First-principles data

compound & symmetry & case & theory & remark & result \\
\hline
Ni$_4$Ta$_5$P$_4$ & No. 2 & point defect Co$_{\mathrm{Ni}}$, substituted fraction x = 1/8 & HSEsol & - & density of states within about 0.4 eV of the Fermi level 0.276 states/eV per atom \\
AgS$_2$ & No. 205 & (001) facet, thickness t = 15.3 Å & r²SCAN & - & mean distance to the nearest neighbour 2.213 Å; distance between the film's outermost nuclei 13.61 Å; shortest distance between two atoms 2.004 Å \\
Y$_6$Si$_2$SbTe$_3$ & No. 2 & - & HSE & - & density of states within about 0.4 eV of the Fermi level 0.202 states/eV per atom \\
Ti$_5$Zr$_2$N$_7$ & No. 139 & - & r²SCAN & - & lattice constant a 3.086 Å; lattice constant c 30.38 Å \\
1T-TiSe$_2$ & - & point defect Re$_{\mathrm{Ti}}$, 25% Re-doped & HSE & - & density of states within about 0.4 eV of the Fermi level 0.422 states/eV per atom \\
ordered In$_{0.6}$Al$_{0.1}$Ga$_{0.3}$P & No. 6 & - & SevenNet-l3i5 (machine-learned potential) & - & energy of formation -0.30 eV/atom \\
CuNi$_2$Ti & No. 59 & (100) facet, thickness t = 6.3 Å & AM05 & - & density of states within about 0.2 eV of the Fermi level 0.417 states/eV per atom \\
GaGeSe & No. 166 & isolated sheet, 1 monolayer & rVV10 & - & cleavage energy 0.33 J/m2 \\
AlZr$_2$Hf$_4$As$_2$ & No. 38 & - & HISS & - & volume 19.7 Å³/atom \\
Cr$_5$V$_4$ & No. 139 & (110) facet, thickness t = 18.3 Å & mBEEF & - & work function 4.81 eV \\
Ni$_8$Co$_4$Fe & No. 12 & (100) facet, thickness t = 11.7 Å & HSE & - & net moment 1.33 μB/atom \\
Cd$_2$Hg & No. 139 & (001) facet, thickness t = 8.7 Å & r²SCAN & - & surface energy 0.66 J/m2 \\
Ba2CdAsP & Ima2 & - & PBEsol+D3(BJ) & doubtful: it includes the strain energy of another functional's geometry & energy of mixing from Ba2CdAs2 and Ba2CdP2 in the Ibam structure 1.777 meV/atom \\
Sr$_2$BaO$_3$ & No. 71 & (100) facet, thickness t = 9.2 Å & HSE & - & calculated smallest direct gap 2.543 eV \\
MnCaSb$_2$ & No. 129 & (101) facet, thickness t = 4.0 Å & HSE & not the ground state & density of states within about 0.2 eV of the Fermi level 0.334 states/eV per atom; largest spin moment on one atom 4.379 μB \\
RhFe$_5$Hf$_6$ & No. 12 & point defect Co$_{\mathrm{Fe}}$ (site 2 of 3), substituted fraction x = 1/10 & GGA-PBEsol & - & lattice constant a 7.667 Å; lattice constant b 13.24 Å; lattice constant c 4.419 Å; mean distance from the doped site to its 8 nearest neighbours 2.697 Å; change in volume per atom 0.248 % \\